Simulation summary

When monoclinic CuSnO2 (#12) (biaxially strained by -3% in the (010) plane) is calculated with HSE06+D3(BJ), the calculated band gap is 1.9 eV. We ran GW (G₀W₀@r2SCAN) on tetragonal Sr3Sc2O6 (#139) ([100], [001] shear strain component = +6.75%) and found that its calculated band gap is 4.1 eV. We ran HSE12s on monoclinic TlSeS (#14) (external pressure of 3 GPa) and found that its calculated band gap is 0.8 eV. When orthorhombic KTlCdSnS4 (#23) is calculated with DFT (PBEsol), the calculated band gap is 2.2 eV. When monoclinic Cd2Al2SiGeO8F2 (#5) (-2.4% axial strain in the [010] direction) is calculated with PBEsol+D3(BJ), the calculated band gap is 2.6 eV. When triclinic C16H10ZnN4O2 (#2) (-2.4% axial strain in the [100] direction) is calculated with r2SCAN+D3(BJ) (remark: doubtful: the cell isn't fully relaxed), the calculated band gap is 2.6 eV. When trigonal Au4Ga3Bi3 (#156) is calculated with hybrid DFT (HSE06), the calculated band gap is 0.0 eV. We ran HLE17 on wolframite-type InVO4 (P2/c) (-1% biaxial strain in the (100) plane) and found that its calculated band gap is 1.7 eV. When orthorhombic Sc3PtGaAl2SnGe (#46) is calculated with MS-PBEl, the calculated band gap is 0.0 eV. We ran HSE06+D3 on C4H10N4O2 (P-1) (at 4 GPa) and found that its calculated band gap is 6.4 eV. We ran DSH+SOC on monoclinic Cs2CaZn2S4 (#12) (-1% axial strain in the [010] direction) and found that its calculated band gap is 4.5 eV. When tetragonal Ti4RuFe3 (#139) (external pressure of 8 GPa) is calculated with DFT (PBEsol), the calculated band gap is 0.0 eV.